First-principles data

At the r2SCAN level, monoclinic tantalum sulfide TaS3 (space group P2_1/m, #11) shows a transparency bandwidth above the lowest plasmon energy of 0.00 eV, a width of the photon-energy range with indefinite permittivity of 1.41 eV, a metric chroma (C*) of 12, a perceptual lightness L* of 70, an a* of 1 and a b* (yellowness/blueness) of 12. At the r²SCAN+rVV10 level, Cs2Cu3Se3 (space group Cm) shows a ΔHf of -0.6 eV per atom. At the r²SCAN+rVV10 level, rhombohedral CsICl2 (space group R-3m, #166) shows a mean refractive index change per unit pressure of 49.10 10⁻³ per GPa, a maximum stress-optic constant C of 33.26 per TPa, a maximum M2 (longitudinal acoustic mode) of 71.1 10⁻¹⁵ s³/kg and a maximum Brillouin figure of merit n⁷p²/(ρv) of 925.4 10⁻⁹ m² s/kg. According to HSE06, orthorhombic sodium beryllium hydride NaBeH3 (space group Immm, #71) has a ΔHf of -0.2 eV per atom. According to r²SCAN+U, LaCoO3 (space group R-3c) has a mass density of 7.32 g/cm³ and a decomposition energy (negative if stable) of -28 meV/atom. Measurements on LaCoO3 (R-3c) find a density of 7280 kg/m³ (298 K, from lattice constants). At the r2SCAN level, hexagonal lanthanum osmium silicide LaOs3Si2 (space group P6/mmm, #191) (remark: the magnetic order is undecided) shows a magnetic moment of 0.0 μB per atom. According to r2SCAN, rhombohedral PbZrO3 (space group R3m, #160) has an ε∞ of 5.39, a frequency of the lowest-lying optic mode at the zone centre of 90 cm⁻¹, a highest zone-centre phonon wavenumber with the longitudinal-optical (LO) correction of 676 cm⁻¹ and an average frequency of the IR-active modes of 119 cm⁻¹. In the lab, PbZrO3 (Pbam) shows an electronic permittivity of 4.8. At the r²SCAN with spin-orbit coupling level, PbInNbS2 (space group Amm2) shows a r2SCAN mean spin splitting at EF of 42 meV. At the r2SCAN level, tetragonal zirconium copper silicide Zr4CuSi (space group I422, #97) shows a mass density of 6.55 g/cm³, a decomposition energy (negative if stable) of 35 meV/atom, an E_coh of 5.66 eV per atom and a N(EF) of 1.10 per eV per atom. At the r2SCAN level, hexagonal Nb4C3S (space group P-6m2, #187) shows a mass density of 7.27 g/cm³, an E_coh of 7.18 eV per atom and a N(EF) of 0.322 per eV per atom. At the r2SCAN level, tetragonal BaPt2Ga2 intermetallic (space group I4/mmm, #139) shows a ΔHf of -0.8 eV per atom. At the r²SCAN+rVV10 level, RbCdSb (space group P63/mmc) shows a V/N of 36 Å^3/atom. According to r²SCAN+rVV10, monoclinic thallium barium bismuth sulfide TlBa2BiS4 (space group P2/c, #13) has a mass density of 5.66 g/cm³, a decomposition energy (negative if stable) of 13 meV/atom and an E_coh of 4.17 eV per atom. According to r²SCAN+rVV10, Ca2ZnSiI (space group R3m) has a ΔHf of -0.9 eV per atom. According to r²SCAN+rVV10, PbFCl-type BiOBr has an exfoliation energy normalised by in-plane area of 19.4 meV/Å². At the HSE06 level, tetragonal potassium sodium magnesium hydride KNa2Mg2H7 (space group I4/mmm, #139) shows a theoretical smallest direct gap of 4.85 eV. At the r2SCAN level, TlPm2I2 (space group R-3m) (wavelength: 530, thickness: 10) shows a plasma energy (minimum over polarisation directions) of 0.13 eV, a second-highest principal plasma energy divided by the highest of 1, a reflectance R at λ = 530 nm of 26 %, a plasmonic quality factor −ε1/ε2 at 530 nm of 0.00, a perceptual lightness L* of 58 and an a* of -2. According to HSE06, Rb2Ti6O13 (space group C2/m) has a theoretical smallest direct gap of 4.56 eV, a mass density of 4.07 g/cm³ and a decomposition energy (negative if stable) of -10 meV/atom. At the r²SCAN+rVV10 level, rhombohedral GeSe shows a heaviest directional mass among electrons and holes of 0.34 m_e. At the r²SCAN+rVV10 level, HgIn (space group P-3m1) shows a mass density of 10.36 g/cm³, an E_coh of 1.69 eV per atom and a N(EF) of 0.39 per eV per atom. According to HSE06, tetragonal calcium gold hydride CaAuH (space group P4/nmm, #129) has a V/N of 18 Å^3/atom. At the HSE06 level, Ge2TeCl2 (space group P-3m1) shows a theoretical VBM–CBM gap of 2.1 eV. At the r2SCAN level, cubic Sc2RuIr intermetallic (space group Fm-3m, #225) shows a ΔHf of -0.9 eV per atom. According to r2SCAN, InAsF6 (space group R-3) has a V/N of 15 Å^3/atom.